DFT results

| Compound | Space group | Theory | Result |
|---|---|---|---|
| Co9FeNb2 | P4/mmm, No. 123 | r²SCAN | σ_abs/V for a small spherical nanoparticle in water at λ = 400–700 nm 8.5 μm²/μm³; σ_abs/V for a small spherical nanoparticle in water at λ = 700–1350 nm 2.7 μm²/μm³ |
| Pd4Y3La | Pm, No. 6 | r²SCAN | ρλ product along the least favorable axis 27.3 ×10⁻¹⁶ Ω m² |
| Rh5HfY2B2 | P4/mbm, No. 127 | r²SCAN | Y 4d partial density of states at the Fermi level per eV per Y atom 0.13; Hf 5d partial density of states at the Fermi level per eV per Hf atom 0.24; Rh 4d partial density of states at the Fermi level per eV per Rh atom 0.24; B 2p partial density of states at the Fermi level per eV per B atom 0.13 |
| Hg3(SeO4)(TeO3)2 | P21 | r2SCAN+rVV10 | linear pressure coefficient of Eg 5.9 meV/GPa; calculated change in band gap per unit volumetric strain -0.35 eV; calculated direct band gap deformation potential ∂Eg,dir/∂ln V -1.40 eV; bulk modulus −V(∂P/∂V) 60.2 GPa |
| SnInRbBr6 | P312, No. 149 | r2SCAN+rVV10 | enthalpy of formation -1.14 eV/atom |
| HgCuRb2Cl6 | I4/mmm, No. 139 | r2SCAN+rVV10 | nearest-neighbour bond length d(Cu–Cl) 2.28 Å; nearest-neighbour bond length d(Hg–Cl) 2.39 Å; nearest-neighbour bond length d(Rb–Cl) 3.61 Å |
| Mo2P3O12 | P1, No. 1 | r2SCAN+U | enthalpy of formation -2.29 eV/atom |
| LaYGa2 | Fm-3m | r²SCAN | nearest-neighbour bond length d(La–Ga) 3.18 Å; nearest-neighbour bond length d(Y–Ga) 3.18 Å |
| Ga5Cu2Mg4 | P2/m, No. 10 | r²SCAN | free-carrier plasma frequency 6.61 eV; rms electron group velocity at EF 9.63 ×10⁵ m/s; ρ0λ product 11.7 ×10⁻¹⁶ Ω m²; smallest principal plasma frequency 5.61 eV; maximum plasma energy ħω_p 7.94 eV; product of resistivity and electron mean free path along the most favourable axis 8.91 ×10⁻¹⁶ Ω m² |
| MoLaF6 | C2/m, No. 12 | r2SCAN+U | magnetization 0.31 T |
| HgPbTl2Cl4 | C2/m, No. 12 | r2SCAN shifted to the HSE06 gap with spin–orbit coupling | calculated E_onset − Eg 0.76 eV; direct absorption edge (α = 10 μm⁻¹) 3.22 eV; coefficient of direct absorption for 589 nm light 0.00 per μm; η_max of an ideal 0.5 μm thick solar cell (direct transitions only) 4.9 % |
| TiCr2O5 | C2/c, No. 15 | r2SCAN+U | n-type DOS effective mass 5.9 m₀; effective density of states in the conduction band at 300 K 3.6e+20 per cm³; E(next same-spin CB) − E(lowest CB) 0.00 eV; valence-band hole effective mass 15 m₀; m*_DOS,h 18 m₀; effective DOS Nv (T = 300 K) 1.9e+21 per cm³ |